Computed values

When Sn at the W Σ3 (111) symmetric tilt GB with [11̄0] tilt axis (bcc) (one solute atom per 0.70 nm²) is calculated with r²SCAN (remark: only its sign was checked against measurements), the Rice-Wang change in work of separation per solute atom, solute at its most stable site on either fracture surface (negative if embrittling) is -1.97 eV and the ΔW_sep per unit area with the solute on its preferred fracture surface, at the most stable site is -0.45 J/m2.

We ran HSE06 ΔSCF on a Ge atom (bonded to 1 H at 1.53 Å and 3 Ge at 2.40 to 2.46 Å; 0.9 Å into the Ge from the interface) in a stack of GeO₂/Ge(001) stack (remark: atoms' shifts narrowly missed their lab check; one small model of the interface) and found that its Ge 2p BE shift (reference: mean Ge⁰ peak position inside the Ge layer) is -0.12 eV.

We ran r²SCAN on HSE06 geometries on Mo on Ga's site in β-Ga2O3 (C2/m) (charge +2, spin 1/2, on the Ga site with 6 O at a mean 2.00 Å, about Cs symmetry, nucleus: O with 1 Mo at 1.91 Å and 2 Ga at 1.93 Å, 1.91 Å from the atom with the most spin) (remark: in a test radical the isotropic part was over 25% off the all-electron value) and found that its ¹⁷O isotropic hyperfine coupling constant is 3.48 MHz and its anisotropic ¹⁷O hyperfine coupling constant b (A∥ = a + 2b) is 2.04 MHz.

When substitutional N on the O site (N_O) in ordered Hf₀.₅Zr₀.₅O₂ (Pc) (on the O site with 2 Hf + 1 Zr neighbours at a mean 2.11 Å, net spin 1 μB at charge 0 and 0 μB at charge -1, in a metastable form at charge -1) is calculated with r²SCAN (remark: one charge is never the lowest (negative U); such energies were too low in their lab check), the Eem^vert (e⁻ capture, initial q = 0) is 1.79 eV and the vertical excitation energy from the defect level to the CBM, initial charge state -1 is 4.02 eV.

We ran ωB97M-V/SMD//B3LYP-D4 on the second transition state in the aqueous cleavage of the Si-H bond of SiH(CH3)2-H (a cluster model of hydrogen-rich SiC or SiCO) by F⁻ (3 further explicit waters, etchant at 1 mol/L, associative path; at this point: Si-H breaks) and found that its Wiberg bond index of the Si–H bond to the leaving group is 0.13, its charge of the central Si in Knizia's intrinsic atomic orbital scheme is 1.41 e and its leaving-hydrogen IAO charge is -0.46 e.

When polar Pca2₁ Hf₀.₂₅Zr₀.₇₅O₂ containing Ga on 6.25% of cation sites together with compensating O-site vacancies on 1.56% of O sites (stress-free, one quasi-random Zr23Hf7Ga2O63 cell, uniform polarization reversal with oxygen crossing the cation planes, through Pbcm) is calculated with PBEsol (remark: the same calculation in r2SCAN+rVV10 missed its lab check; real films switch at far lower fields), the intrinsic Ec from the steepest slope of the path (forward) is 15.5 MV/cm and the intrinsic coercive field from the maximum slope of the switching path, backward is 13.9 MV/cm.

When the Be–Ge complex (Be_Al–Ge_Al) in aluminum nitride (charge +1, spin 1/2, about C1 symmetry, nucleus: N with 4 Al at 1.89 to 1.90 Å, 2.88 Å from the atom with the most spin) is calculated with HSE06, the l = 1 component of the spin population in the atom's PAW sphere is 0.032 electrons.

When Sb_3 on Si(100)-(2×1) fully terminated by H at one H per dimer atom (lowest flat-lying form) is calculated with r²SCAN+rVV10 (remark: the flat form isn't level), the minimum Sb–Sb distance within the cluster is 2.70 Å, the distance to the nearest surface H atom is 2.92 Å, the Bader net charge on the supported cluster (positive = electron-deficient) is 0.06 e, the cluster-projected net spin moment, Hirshfeld scheme is 0.9 Bohr magnetons and the cluster/support interaction energy with the isolated cluster kept at its adsorbed geometry (positive for attraction) is 0.37 eV.

When the band of the C-H stretch of CH3 bonded to C (the lower in wavenumber of 2 such; one mode per cell) at the reacting site after the step Pt(MeCp)Me3 → Pt(MeCp)Me2* + Me* on bare iridium (111) substrate (1.0 nm² cell) is calculated with PBEsol (remark: other bonds also changed, which the equation doesn't show; the product may have lower forms), the average length of the stretching bonds is 1.132 Å.

We ran r²SCAN on an O atom (bonded to 1 In and 2 Ga; 2.74 Å from the defect) at interstitial H (charge -1; as a hydroxyl; nearest metals In at 2.5 Å, Ga at 2.6 Å, In at 2.6 Å, In at 2.7 Å and In at 3.3 Å) in amorphous oxide of In and Ga in the atomic ratio 2:1 (remark: not checked against measurements; a learned potential made the glass; metals trap two of the electrons, and in HSE06 such forms are almost never as stable as charge +1; without the cell's charged background, about 0.2 eV higher per unit of positive charge; with the core hole its sign may differ) and found that its initial-state O 1s core-level binding energy shift relative to the O average in the defect-free film is 0.38 eV and its initial-state chemical shift of the O 1s XPS binding energy from the same atom's defect-free value is -0.13 eV.

When H loss from adsorbed CH₃CH₂I to give CH₂CH₂I* and H* on Rh(111) after preadsorption of 1.9 C5H5 per nm² (1.57 nm² cell) is calculated with harmonic transition-state theory on rev-vdW-DF2 (remark: this method missed its lab check on clean surfaces' barriers; any barrier to entering the layer is left out; only an estimate, as no saddle converged; further bonds break past the saddle), the log10 of the reactive sticking coefficient at 300 °C, neglecting site blocking by the layer is -0.2.

We ran RPBE-D3//r²SCAN+rVV10 on CO₂ on a GaN(0001) slab with NH₂ on three out of four top Ga atoms and NH₃ on the others (coverage 0.95 per nm², reacted: CH2NO2 (with NH2 from the surface, on Ga)) (remark: not checked against measurements; the slab has an unscreened polarization field; other products may be lower) and found that its reactive chemisorption energy, gas-phase reference (negative = exothermic) is -0.37 eV.

When gaseous CoFCl (name: chlorofluorocobalt) is calculated with binary-encounter-Bethe (BEB) theory on G0W0 levels//ωB97X-D3(BJ) (remark: not checked against measurements), the maximum total electron-impact ionization cross section is 7.49 Å² and the electron ionization (EI) cross-section peak energy is 100 eV.

We ran HSE06 (relaxed in HSE06) on H interstitial in amorphous In-Sn-Zn-O (In:Sn:Zn = 3:1:2) (145-atom sample no. 6, Fermi level at the conduction band minimum, against ½H2) (remark: a learned potential made the glass; not checked against measurements; includes a lasting rearrangement of the glass) and found that its energy of formation at the most favourable site as a hydroxyl group with two neighbouring trapped electrons (charge -1) is 0.50 eV.

When the step in which adsorbed Al(C₂H₅)₃ and adsorbed NiCl₂ react to give adsorbed Al(C₂H₅)₃Cl and adsorbed NiCl on Al-terminated Ni₂Al₃(101̄1) is calculated with harmonic transition-state theory on r²SCAN+rVV10//rev-vdW-DF2 (remark: the same calculation in rev-vdW-DF2 missed its lab check on barriers; a reactant or product has no intact minimum; further bonds break past the saddle), the base-10 logarithm of the per-site reverse rate constant in s⁻¹ at 300 °C and unit coverages is 6.6.

When a Zn atom (bonded to 5 O; 3.07 Å from the defect) at interstitial H (charge +1; as a hydroxyl; nearest metals Zn at 2.4 Å, Zn at 2.5 Å, Zn at 2.5 Å, In at 2.6 Å and In at 2.7 Å) in amorphous In-Ga-Zn-O (In:Ga:Zn = 5:1:3) is calculated with r²SCAN (remark: not checked against measurements; a learned potential made the glass; the structure isn't a minimum in HSE06; includes a lasting rearrangement of the glass; without the cell's charged background, about 0.2 eV higher per unit of positive charge; with the core hole its sign may differ), the initial-state Zn 1s core-level binding energy shift relative to the Zn average in the defect-free film is -0.07 eV and the initial-state chemical shift of the Zn 1s XPS binding energy from the same atom's defect-free value is 0.09 eV.

When a Ga atom (bonded to 4 O; 3.81 Å from the defect) at an O vacancy with one H 2.9 Å away (charge -1; as H on metal; the missing O was bonded to 1 In, 1 Ga and 2 Zn; the metals nearest to the vacant site are Ga at 1.7 Å, In at 1.9 Å, Zn at 2.2 Å, Zn at 2.3 Å and In at 3.6 Å) in amorphous In-Ga-Zn-O (In:Ga:Zn = 3:2:1) is calculated with r²SCAN (remark: not checked against measurements; a learned potential made the glass; it may ionize in a larger cell; metals trap two of the electrons, and in HSE06 such forms are almost never as stable as charge +1; without the cell's charged background, about 0.2 eV higher per unit of positive charge; with the core hole its sign may differ), the initial-state Ga 1s core-level binding energy shift relative to the Ga average in the defect-free film is -0.35 eV and the initial-state chemical shift of the Ga 1s XPS binding energy from the same atom's defect-free value is -0.11 eV.

We ran TASK on r²SCAN geometries on Zn-doped GaP (F-43m, 3.9×10²⁰ cm⁻³, 1.56% of Ga sites substituted) (periodic array of neutral dopants, at the undoped r2SCAN lattice, no spin-orbit coupling) (remark: the same calculation in HSE06 missed its lab check) and found that its Drude effective mass for an equal density of holes in the rigid bands of the undoped host is 0.423 m_e and its unscreened intraband plasma energy ħω_p of the dopant-free host with the Fermi level rigidly shifted to the same hole density is 1.12 eV.

When the etch step (*C)2(*CF)CF + F(g) → (*C)(*CF)CF2 + *C• (F• breaking the C-C back bond) on fluorine-terminated diamond(100) (2×1), a single F on every dimer atom (1.01 nm² cell) is calculated with RPBE//r²SCAN+rVV10 (remark: not checked against measurements), the pre-reaction adsorption energy, negative for a bound state is 0.01 eV and the reaction energy from the separated reactants to the product is 2.40 eV.

When substitutional W on the Al site (W_Al) in ordered In₀.₂₅Al₀.₇₅As (P4̄3m) (an ordered alloy) is calculated with HSE06 (remark: spin-orbit coupling matters here, and is left out; less sure for a partly filled d or f shell; a charge may not be stable), the double donor level (+/2+) above Ev is 0.02 eV and the double donor level (+/2+) below Ec is 2.13 eV.

When near-interface O interstitial in the o-Hf₀.₅Zr₀.₅O₂(100)/a-Al₂O₃ stack (2.4 Å into the amorphous Al2O3 from interface 1, bonded to 4 Al at charge 0, bonded to 3 Al at charge -2) is calculated with HISS (remark: one site in one model; shallow levels aren't counted), the lowest-energy charge state with the Fermi level at the valence-band maximum of orthorhombic Hf₀.₅Zr₀.₅O₂ is 0.00 e and the lowest-formation-energy charge state at the CBM of orthorhombic Hf₀.₅Zr₀.₅O₂ is -2 e.

We ran HSE06 on V_Ga close to the coherent Al₀.₅Ga₀.₅N/GaN(0001) heterointerface, Al₀.₅Ga₀.₅N strained to GaN (1.0 Å into the GaN from interface 1, the Ga face, (0001), of GaN against Al0.5Ga0.5N, at a site bonded to 4 N) (remark: one site in one model; a metastable level; a broken-symmetry spin state; this method missed its lab check) and found that its position of the vertical +1 → 0 level above the top of the valence band of GaN is 1.04 eV, its Franck-Condon relaxation energy in charge state 0 after the vertical transition from +1 is 0.38 eV, its position of the vertical 0 → +1 level above the top of the valence band of GaN is 0.18 eV, its Franck-Condon relaxation energy in charge state +1 after the vertical transition from 0 is 0.47 eV and its ΔQ = (Σ mi ΔR_i²)^½ between charge states +1 and 0 is 1.5 amu^½ Å.

When an O atom (bonded to 1 In and 2 Ga; 3.36 Å from the defect) at interstitial H (charge -1; as a hydroxyl; nearest metals In at 2.6 Å, Ga at 2.6 Å, In at 2.7 Å, Ga at 2.8 Å and In at 2.8 Å) in amorphous In-Ga-Zn-O (In:Ga:Zn = 2:3:1) is calculated with LAK on r²SCAN geometries (remark: such values missed their lab check; a learned potential made the glass; metals trap two of the electrons, and in HSE06 such forms are almost never as stable as charge +1; includes a lasting rearrangement of the glass), the NQCC C_Q for ¹⁷O is 4.94 MHz.

We ran r²SCAN+rVV10 on the reaction Si-O + HCl → Si-Cl + H-O of one molecule with one Si-O bond in HfSiO₄ glass (at one 1.62 Å bond picked as typical, with the attacked Si bonded to 4 O, and the leaving O to 2 Si at an angle of 138° to the bond, in the product) (remark: a learned potential made the glass; other bonds change too; the attacked bond doesn't fully break) and found that its Si···O separation of the attacked centre and the leaving atom is 2.00 Å, its Si···Cl separation of the attacked centre and the guest molecule's Cl is 2.16 Å, its r(Cl_mol···H_transferred) is 2.69 Å and its O···H distance (leaving atom to transferred atom) is 0.98 Å.